Task: estimate the PET-MAD-S 1.6 (machine-learned potential) result for Zr4Ru2NiGa (R-3m) (uniaxial strain ε = +1.6% along [0001]).
Answer: volume 18 Å³ per atom

Q: What does SevenNet-l3i5 (machine-learned potential) give for MoRu6Co3 (P3m1) (under biaxial strain of +3% in the (10-10) plane)?
A: The energy relative to the unstrained cell is 26.73 meV/atom and the mean in-plane stress, positive in tension is 7.611 GPa.

Q: What does r2SCAN give for Ta4Ir3 (P6/mmm)?
A: The density of states within about 0.2 eV of the Fermi level is 0.646 states/eV per atom.

Task: estimate the r2SCAN result for MoPt3Si5 (P3m1).
Answer: volume 16 Å³ per atom

Q: What does HSE06+D3 give for C6Cl2N4S2 (P21/c) (under an applied pressure of 4 GPa)?
A: The mean electron effective mass is 1.33 electron masses.

Task: estimate the PBEsol result for CoPd5 (R32) (under an applied pressure of 3 GPa).
Answer: density of states within about 0.2 eV of the Fermi level 1.335 states/eV per atom, spin polarisation near the Fermi level -65.07 %, largest spin moment on one atom 2.148 μB, magnetocrystalline anisotropy (positive for an easy axis) -0.080 meV/atom, magnetocrystalline anisotropy per volume (positive for an easy axis) -0.928 MJ/m³ and orbital moment of the most magnetic element 0.118 μB

Q: What does r2SCAN-L give for SnReS4 (C2/m) (at 2 GPa)?
A: The density of states within about 0.2 eV of the Fermi level is 0.495 states/eV per atom, the spin polarisation near the Fermi level is 22.43 % and the largest spin moment on one atom is 0.662 μB.

Q: What does vdW-DF2 give for InHO (P-1)?
A: The shear modulus (Hill average) is 9.58 GPa, the Young's modulus (Hill average) is 25.24 GPa and the Poisson's ratio (Hill average) is 0.318.

Task: estimate the r2SCAN result for Ru2PdNiSiGe3 (P1) (P1 order with 50% unlike pairs).
Answer: formation energy -0.4 eV per atom

Task: estimate the HSE06 result for Nb2VW3 (P4/mmm).
Answer: formation energy 0.0 eV per atom

Task: estimate the vdW-DF result for C8H26Al2N4 (P-1) (under an applied pressure of 3 GPa).
Answer: hole mass (harmonic mean over directions) 3.123 m_e

Q: What does PBEsol give for Sc2Rh4Cu2B (I4/mmm)?
A: The bulk modulus is 191 GPa.

Task: estimate the r2SCAN result for In5AlP5Sb (Pmm2) (-1% uniaxial strain along [100]).
Answer: calculated smallest direct gap 0.681 eV

Task: estimate the PET-OMat-S (machine-learned potential) result for Pt2NiGa (P4/mmm).
Answer: lowest optical phonon at the zone centre (negative if imaginary) 69.73 cm⁻¹

Q: What does PET-MAD-S 1.6 (machine-learned potential) give for Mg3Pb4S7 (R-3m) (applied [1-100]–[0001] shear of +0.75%)?
A: The energy relative to the unstrained cell is 0.198 meV/atom and the shear stress is 0.358 GPa.

Task: estimate the PET-MAD-S 1.6 (machine-learned potential) result for ordered Mg0.5Cd0.5Se0.5Te0.5 (R3m).
Answer: bulk modulus 42 GPa

Task: estimate the PBEsol result for Mo2Co3Al (Cmmm) (at 2 GPa).
Answer: volume 12 Å³ per atom

Q: What does GAM give for Ge4Si5C3 (Pm) (at 8 GPa)?
A: The calculated band gap is 0.0 eV.

Q: What does PET-OMat-S (machine-learned potential) give for PbSn2ZnTe4 (P2/m)?
A: The shear modulus (Hill average) is 16.50 GPa, the Young's modulus (Hill average) is 43.38 GPa, the Poisson's ratio (Hill average) is 0.315, the longitudinal speed of sound in a polycrystal is 3.005 km/s, the transverse speed of sound in a polycrystal is 1.562 km/s and the elastic Debye temperature is 165.1 K.

Task: estimate the PET-OMat-S (machine-learned potential) result for Co5Pd2Ni (R3m) (remark: without LO-TO splitting).
Answer: highest zone-center phonon frequency 276 cm⁻¹

Q: What does PBEsol give for Co4Ag3 (R-3m) (uniaxial strain ε = +1.5% along [11-20])?
A: The volume is 13 Å³ per atom.

Q: What does BLYP give for BaSrHfS4 (Cmmm) (+1% biaxial strain in the (001) plane) (remark: doubtful)?
A: The mean electron effective mass is 0.26 electron masses.

Q: What does PET-MAD-S 1.6 (machine-learned potential) give for FrRb2NbTe4 (I-42m)?
A: The lowest optical phonon at the zone centre (negative if imaginary) is 27.95 cm⁻¹.

Q: What does PBEsol give for ordered Hf0.25Zr0.25Ti0.5NbGe (Amm2) (uniaxial strain ε = +1% along [100])?
A: The density of states within about 0.4 eV of the Fermi level is 0.558 states/eV per atom, the energy relative to the unstrained cell is 1.379 meV/atom and the uniaxial stress, positive in tension is 2.760 GPa.

Task: estimate the GW (G0W0@HSE06) result for AlNbF8 (Amm2).
Answer: calculated smallest direct gap 9.997 eV

Task: estimate the MACE-MPA-0 (machine-learned potential) result for BaCa2ZnSnSiO8 (P3).
Answer: lowest optical phonon at the zone centre (negative if imaginary) -59.95 cm⁻¹

Q: What does PBEsol give for Rb3SeO4F (I4/mcm) (remark: doubtful)?
A: The hole mass (harmonic mean over directions) is 3.536 m_e.

Task: estimate the HSE06 result for MgZn5S6 (C222) (keeping the MgCd5S6 lattice).
Answer: calculated smallest direct gap 2.619 eV and hole mass (harmonic mean over directions) 0.439 m_e

Task: estimate the SevenNet-0 (machine-learned potential) result for IrMo7 (Fm-3m).
Answer: formation energy 0.0 eV per atom

Q: What does PBEsol give for La2MnFe3As4 (P-4m2) (remark: not the ground state)?
A: The formation energy is -0.6 eV per atom.

Task: estimate the LDA+U result for FeCl2F6 (R-3) (under an applied pressure of 6 GPa).
Answer: net magnetic moment 0.2 μB per atom

Q: What does r2SCAN give for SrCd2Sn2 (P21/m)?
A: The density is 6.463 g/cm³, the mean distance to the nearest neighbour is 2.982 Å, the lattice constant a is 4.871 Å, the lattice constant b is 4.773 Å, the lattice constant c is 12.16 Å and the β of the conventional cell is 91.28 °.